Simulation summary

Calculations on Mn3CuPo4 (P-42m) with r2SCAN meta-GGA yield a bulk elastic modulus of 15 GPa.
Calculations on CsAlTe2 (C2/c) with r2SCAN+rVV10 yield a bulk elastic modulus of 14 GPa.
Calculations on HfZr3O8 (P-1) with r2SCAN meta-GGA yield a bulk elastic modulus of 193 GPa.
With r2SCAN meta-GGA, we obtain for K3MoN3 (Cmcm) a bulk elastic modulus of 53 GPa.